Computed values

With SOGGA11, we obtain for Sb substituting for Ir in Ba4IrO6 (space group R-3c) (1 in 4) a net spin moment of the cell of 2 μB and a largest spin moment on one atom of 0.748 μB.
With r2SCAN+SOC, we obtain for a neutral gallium vacancy defect (VGa) in Nb-Pt-Ga compound NbPt$_{6}$Ga (space group P4/mmm) (cell size N$_{atoms}$ = 32) a density of states within about 0.4 eV of the Fermi level of 0.471 states/eV per atom.
Calculations on LuScH2O2Se2 (space group Pm) with BEEF-vdW yield a hole mass (harmonic mean over directions) of 0.714 m_e.
With DFT (r2SCAN), we obtain for the (1 0 1) face of B$_{2}$C$_{2}$Y (space group I4/mcm) (d$_{slab}$ = 6.4 Å) a mean distance to the nearest neighbour of 1.694 Å, a distance between the film's outermost nuclei of 4.954 Å and a shortest distance between two atoms of 1.413 Å.
With PET-MAD-S 1.6 (machine-learned potential), we obtain for a neutral palladium vacancy defect (VPd) in lanthanum rhodium palladium silicide LaRhPdSi$_{2}$ (space group I$\bar{4}$m2) (25-atom supercell, referenced to the pure elements) a formation energy of 2.00 eV.
Calculations on a neutral carbon interstitial (C$_{\mathrm{i}}$) in Co-Al compound CoAl$_{4}$ (space group I4/mmm) (cell size N$_{atoms}$ = 25) with hybrid DFT (HSE06) yield a density of states within about 0.4 eV of the Fermi level of 0.288 states/eV per atom.
Calculations on Sr4Al2Ge2BiAs (space group Pm) with DFT (LDA) (remark: doubtful: it includes the strain energy of another functional's geometry) yield an energy of mixing from Sr2AlGeAs and Sr2AlGeBi in the P21/m structure of 72.59 meV/atom.
Calculations on the rhodium silicide Rh$_{5}$Si$_{3}$ (space group Pbam) with MACE-MPA-0 (machine-learned potential) yield a formation energy of -0.77 eV per atom.
With MACE-MPA-0 (machine-learned potential), we obtain for the V-Cu-Ru compound VCu$_{7}$Ru (space group Imm2) a shear modulus (Hill average) of 52.03 GPa, a Young's modulus (Hill average) of 139.4 GPa, a highest zone-centre vibration of the computed cell of 254.3 cm⁻¹, an energy of mixing from VRu8 and VCu8 in the I4/mmm structure of 30.35 meV/atom, a Poisson's ratio (Hill average) of 0.339 and a longitudinal speed of sound in a polycrystal of 4.929 km/s.
With optPBE-vdW, we obtain for a substitutional copper impurity at the cobalt site (CuCo) in rhodium cobalt antimonide Rh$_{2}$CoSb (space group I4/mmm) (1 in every 8 substituted) a density of states within about 0.4 eV of the Fermi level of 0.742 states/eV per atom, a spin polarisation near the Fermi level of -37.30 %, a net spin moment of the cell of 13.75 μB and a largest spin moment on one atom of 1.625 μB.
With DFT-PBEsol, we obtain for a substitutional silicon impurity at the aluminum site (SiAl) (3-fold site) in lanthanum aluminum iodide La$_{3}$Al$_{2}$I$_{2}$ (space group P$\bar{1}$) (1 in every 8 substituted) a density of states within about 0.4 eV of the Fermi level of 0.674 states/eV per atom.
With DFT-PBEsol, we obtain for a substitutional hydrogen impurity at the nitrogen site (H$_{\mathrm{N}}$) (site 1 of 5) in hafnium titanium vanadium nitride Hf$_{2}$TiV$_{2}$N$_{5}$ (space group R3m) (1 in every 20 substituted) a lattice constant a of 3.051 Å, a lattice constant c of 36.65 Å, a mean distance from the doped site to its 6 nearest neighbours of 2.225 Å and a change in volume per atom of 0.075 %.